Calculated properties

GeSi₂S (Cm), at 1.5 GPa
functional: rev-vdW-DF2
volume per atom: 21.0 Å^3/atom